1. cubic Sc₂Ti₂O₇ (Fd3̄m): MS2 electron band mass 1.10 m₀
2. Mg2HfGeO6 (R3): RPBE electron band mass 0.52 m₀
3. tetragonal RbKMnF₄ (I4mm): GGA-PBEsol electron band mass 0.50 m₀
4. rhombohedral In₂GaAlO₆ (R3): r²SCAN electron band mass 0.26 m₀
5. SnGeSb₄S₈, isolated sheet: LDA electron band mass 0.15 m₀
6. rhombohedral Pb₄SSeTe₂ (R3m), +1% biaxial strain in the (0001) plane: rVV10 electron band mass 0.12 m₀
7. monoclinic ordered Hf₀.₂₅Zr₀.₇₅O₂ (P2): SCAN electron band mass 1.54 m₀
8. monoclinic ordered Hf₀.₅Ti₀.₅I₄ (P2): GGA-PBE (remark: doubtful) electron band mass 2.32 m₀